compound; space group; case; method; remark; result
beta-gallium oxide; -; Mn(Ga), charge -1, spin 5/2, on the Ga site with 6 O at a mean 2.00 Å, about Cs symmetry, nucleus: Mn with 6 O at 2.06 to 2.25 Å, part of the defect and with the most spin; DD-PBE0 on HSE06 geometries; not checked against measurements; quadrupole coupling eQVzz/h of ⁵⁵Mn 25.4 MHz
rutile titanium dioxide; -; Mn(Ti), charge 0, spin 3/2, about D2h symmetry, nucleus: Mn with 6 O at 1.90 to 1.93 Å, part of the defect and with the most spin; HSE06 hybrid DFT; not checked against measurements; "quadrupole coupling eQVzz/h of ⁵⁵Mn 15.8 MHz; field-gradient asymmetry η 0.28"
wurtzite GaN; P63mc; Al on Ga's site next to Mn on Ga's site, charge +1, spin 3/2, about C1 symmetry, nucleus: Mn with 4 N at 1.87 to 1.93 Å, part of the defect and with the most spin; PBEsol on HSE06 geometries; "not checked against measurements; the sign means little, as η is near 1"; quadrupole coupling eQVzz/h of ⁵⁵Mn 66.8 MHz